Calculated properties

Q: What does PBEsol (partly with r2SCAN force constants) + T-matrix and Boltzmann transport give for As on Si's site in β-Si3N4 in P63/m (charge -1, As relaxed off the site, like an interstitial beside a vacancy, no free-carrier scattering, 1e20 defects/cm³) (remark: the same calculation in r2SCAN missed its lab check on dopants that give free carriers; the defect's scattering is probably a little low; this method makes the pure crystal's conductivity far too high)?
A: The average phonon-defect relaxation rate 1/τ at 2 THz, force-constant change only is 1.0 ns⁻¹, the average phonon-defect relaxation rate 1/τ at 3 THz, force-constant change only is 9.8 ns⁻¹, the average phonon-defect relaxation rate 1/τ at 4 THz, force-constant change only is 13 ns⁻¹, the average phonon-defect relaxation rate 1/τ at 6 THz, force-constant change only is 160 ns⁻¹, the average phonon-defect relaxation rate 1/τ at 8 THz, force-constant change only is 150 ns⁻¹ and the average phonon-defect relaxation rate 1/τ at 12 THz, force-constant change only is 130 ns⁻¹.

Task: estimate the r2SCAN + T-matrix and Boltzmann transport result for a Sb-on-In substitution in indium gallium zinc oxide in No. 160 (ordered structure, +2 charge state, defect concentration 1×10²⁰ cm⁻³, electron-phonon scattering neglected) (remark: this method missed its lab check on dopants that give free carriers; the defect's scattering is probably a little low; the real, disordered material conducts heat much less well).
Answer: average phonon-defect relaxation rate 1/τ at 0.5 THz, force-constant change only 0.011 ns⁻¹, average phonon-defect relaxation rate 1/τ at 1 THz, force-constant change only 0.15 ns⁻¹, average phonon-defect relaxation rate 1/τ at 1.5 THz, force-constant change only 0.68 ns⁻¹, average phonon-defect relaxation rate 1/τ at 2 THz, force-constant change only 2.5 ns⁻¹, average phonon-defect relaxation rate 1/τ at 3 THz, force-constant change only 48 ns⁻¹ and average phonon-defect relaxation rate 1/τ at 4 THz, force-constant change only 67 ns⁻¹

Q: What does HSE06 (partly with r2SCAN force constants) + T-matrix and Boltzmann transport give for a H-on-N substitution in c-boron nitride (charge +2, defect conc. 1E20 cm-3, w/o free-carrier scattering) (remark: the same calculation in r2SCAN missed its lab check on dopants that give free carriers; the defect's scattering is probably a little low; from a small supercell, whose images affect the defect strongly; rough, as a distortion around the defect is nearly unstable)?
A: The average phonon-defect relaxation rate 1/τ at 3 THz, force-constant change only is 0.65 ns⁻¹, the average phonon-defect relaxation rate 1/τ at 4 THz, force-constant change only is 3.1 ns⁻¹, the average phonon-defect relaxation rate 1/τ at 6 THz, force-constant change only is 450 ns⁻¹, the average phonon-defect relaxation rate 1/τ at 8 THz, force-constant change only is 19 ns⁻¹, the average phonon-defect relaxation rate 1/τ at 12 THz, force-constant change only is 85 ns⁻¹ and the average phonon-defect relaxation rate 1/τ at 16 THz, force-constant change only is 140 ns⁻¹.

Q: What does r2SCAN + T-matrix and Boltzmann transport give for a H-on-P substitution in zinc-blende indium phosphide (q = 0, H displaced into an interstitial–vacancy-like geometry, n_def = 1 × 10²⁰ cm⁻³) (remark: this method missed its lab check)?
A: The average phonon-defect relaxation rate 1/τ at 0.5 THz, force-constant change only is 0.16 ns⁻¹, the average phonon-defect relaxation rate 1/τ at 1 THz, force-constant change only is 5.2 ns⁻¹, the average phonon-defect relaxation rate 1/τ at 1.5 THz, force-constant change only is 82 ns⁻¹, the average phonon-defect relaxation rate 1/τ at 2 THz, force-constant change only is 62 ns⁻¹ and the average phonon-defect relaxation rate 1/τ at 3 THz, force-constant change only is 97 ns⁻¹.

Task: estimate the PBEsol (partly with r2SCAN force constants) + T-matrix and Boltzmann transport result for a Mn-on-Ge substitution in zinc-blende GeSi (ordered host lattice, charge-neutral defect with 3 unpaired electron spins, N_defect = 1 x 10^20 cm^-3) (remark: the same calculation in r2SCAN missed its lab check; leaves out scattering by the defect's spin or reorientation; rough, as its electronic state depends on the k-points; the real, disordered material conducts heat much less well).
Answer: average phonon-defect relaxation rate 1/τ at 0.5 THz, force-constant change only 0.86 ns⁻¹, average phonon-defect relaxation rate 1/τ at 1 THz, force-constant change only 50 ns⁻¹, average phonon-defect relaxation rate 1/τ at 1.5 THz, force-constant change only 270 ns⁻¹, average phonon-defect relaxation rate 1/τ at 2 THz, force-constant change only 77 ns⁻¹, average phonon-defect relaxation rate 1/τ at 3 THz, force-constant change only 83 ns⁻¹ and average phonon-defect relaxation rate 1/τ at 4 THz, force-constant change only 78 ns⁻¹

Task: estimate the PBEsol (partly with r2SCAN force constants) + T-matrix and Boltzmann transport result for an Y-on-Ge substitution in rutile germania in No. 136 (charge -1, defect conc. 1E20 cm-3, w/o free-carrier scattering) (remark: the same calculation in r2SCAN missed its lab check on dopants that give free carriers; the defect's scattering is probably a little low; rough, as an atom is too loosely held to be harmonic).
Answer: average phonon-defect relaxation rate 1/τ at 1.5 THz, force-constant change only 1.5 ns⁻¹, average phonon-defect relaxation rate 1/τ at 2 THz, force-constant change only 3.0 ns⁻¹, average phonon-defect relaxation rate 1/τ at 3 THz, force-constant change only 13 ns⁻¹, average phonon-defect relaxation rate 1/τ at 4 THz, force-constant change only 81 ns⁻¹, average phonon-defect relaxation rate 1/τ at 6 THz, force-constant change only 110 ns⁻¹ and average phonon-defect relaxation rate 1/τ at 8 THz, force-constant change only 130 ns⁻¹

Q: What does HSE06 (partly with r2SCAN force constants) + T-matrix and Boltzmann transport give for a Ni-on-In substitution in cubic indium(III) oxide (In position of site symmetry S₆, defect charge +1, defect density 1E20/cm³, electron-phonon scattering not included) (remark: the same calculation in r2SCAN missed its lab check on dopants that give free carriers; the defect's scattering is probably a little low; the change in the bonds probably reaches beyond the atoms calculated)?
A: The average phonon-defect relaxation rate 1/τ at 0.5 THz, force-constant change only is 0.017 ns⁻¹, the average phonon-defect relaxation rate 1/τ at 1 THz, force-constant change only is 0.23 ns⁻¹, the average phonon-defect relaxation rate 1/τ at 1.5 THz, force-constant change only is 1.0 ns⁻¹, the average phonon-defect relaxation rate 1/τ at 2 THz, force-constant change only is 3.2 ns⁻¹, the average phonon-defect relaxation rate 1/τ at 3 THz, force-constant change only is 25 ns⁻¹ and the average phonon-defect relaxation rate 1/τ at 4 THz, force-constant change only is 47 ns⁻¹.

Q: What does r2SCAN + T-matrix and Boltzmann transport give for a Nb-on-Hf substitution in monoclinic hafnia in No. 14 (charge +1, defect conc. 1E20 cm-3, w/o free-carrier scattering) (remark: this method missed its lab check on dopants that give free carriers; the defect's scattering is probably a little low; the host's anharmonic force constants fit less well than usual)?
A: The average phonon-defect relaxation rate 1/τ at 1.5 THz, force-constant change only is 0.27 ns⁻¹, the average phonon-defect relaxation rate 1/τ at 2 THz, force-constant change only is 1.0 ns⁻¹, the average phonon-defect relaxation rate 1/τ at 3 THz, force-constant change only is 7.2 ns⁻¹, the average phonon-defect relaxation rate 1/τ at 4 THz, force-constant change only is 13 ns⁻¹, the average phonon-defect relaxation rate 1/τ at 6 THz, force-constant change only is 18 ns⁻¹ and the average phonon-defect relaxation rate 1/τ at 8 THz, force-constant change only is 28 ns⁻¹.

Q: What does r2SCAN + T-matrix and Boltzmann transport give for a Sb-on-Ga substitution in zinc-blende gallium arsenide in No. 216 (charge +2, defect conc. 1E20 cm-3, w/o free-carrier scattering) (remark: this method missed its lab check on dopants that give free carriers; the defect's scattering is probably a little low; the change in the bonds probably reaches beyond the atoms calculated)?
A: The average phonon-defect relaxation rate 1/τ at 0.5 THz, force-constant change only is 0.0052 ns⁻¹, the average phonon-defect relaxation rate 1/τ at 1 THz, force-constant change only is 0.10 ns⁻¹, the average phonon-defect relaxation rate 1/τ at 1.5 THz, force-constant change only is 0.69 ns⁻¹, the average phonon-defect relaxation rate 1/τ at 2 THz, force-constant change only is 9.3 ns⁻¹, the average phonon-defect relaxation rate 1/τ at 3 THz, force-constant change only is 15 ns⁻¹ and the average phonon-defect relaxation rate 1/τ at 4 THz, force-constant change only is 2.3 ns⁻¹.

Task: estimate the HSE06 (partly with r2SCAN force constants) + T-matrix and Boltzmann transport result for a Hf-on-Zn substitution in wurtzite zinc oxide (charge +2, defect conc. 1E20 cm-3, w/o free-carrier scattering) (remark: the same calculation in r2SCAN missed its lab check on dopants that give free carriers; the defect's scattering is probably a little low; the change in the bonds probably reaches beyond the atoms calculated).
Answer: average phonon-defect relaxation rate 1/τ at 1.5 THz, force-constant change only 22 ns⁻¹, average phonon-defect relaxation rate 1/τ at 2 THz, force-constant change only 59 ns⁻¹, average phonon-defect relaxation rate 1/τ at 3 THz, force-constant change only 37 ns⁻¹ and average phonon-defect relaxation rate 1/τ at 4 THz, force-constant change only 38 ns⁻¹

Q: What does r2SCAN + T-matrix and Boltzmann transport give for an As interstitial in cubic boron phosphide (charge -1, defect conc. 1E20 cm-3, w/o free-carrier scattering) (remark: this method missed its lab check on dopants that give free carriers)?
A: The average phonon-defect relaxation rate 1/τ at 1.5 THz, force-constant change only is 0.11 ns⁻¹, the average phonon-defect relaxation rate 1/τ at 2 THz, force-constant change only is 0.35 ns⁻¹, the average phonon-defect relaxation rate 1/τ at 3 THz, force-constant change only is 2.1 ns⁻¹, the average phonon-defect relaxation rate 1/τ at 4 THz, force-constant change only is 8.9 ns⁻¹, the average phonon-defect relaxation rate 1/τ at 6 THz, force-constant change only is 120 ns⁻¹ and the average phonon-defect relaxation rate 1/τ at 8 THz, force-constant change only is 130 ns⁻¹.

Task: estimate the PBEsol (partly with r2SCAN force constants) + T-matrix and Boltzmann transport result for Zr at a substitutional site in c-silicon (charge q = 0, with off-site relaxation of Zr, n_def = 1×10²⁰ cm⁻³) (remark: the same calculation in r2SCAN missed its lab check; from a small supercell, whose images affect the defect strongly).
Answer: average phonon-defect relaxation rate 1/τ at 1 THz, force-constant change only 0.35 ns⁻¹, average phonon-defect relaxation rate 1/τ at 1.5 THz, force-constant change only 2.0 ns⁻¹, average phonon-defect relaxation rate 1/τ at 2 THz, force-constant change only 8.0 ns⁻¹, average phonon-defect relaxation rate 1/τ at 3 THz, force-constant change only 200 ns⁻¹, average phonon-defect relaxation rate 1/τ at 4 THz, force-constant change only 150 ns⁻¹ and average phonon-defect relaxation rate 1/τ at 6 THz, force-constant change only 120 ns⁻¹